r²SCAN on HSE06 geometries predicts that a Mg_Al-Y_Al pair in wurtzite AlN in P63mc, No. 186 (charge 0, spin 1/2, about Cs symmetry, nucleus: Al with 4 N at 1.87 to 1.90 Å, 4.52 Å from the atom with the most spin, mean of 2 alike) (remark: the sign means little, as η is near 1) has a ²⁷Al quadrupolar coupling constant of -2.09 MHz.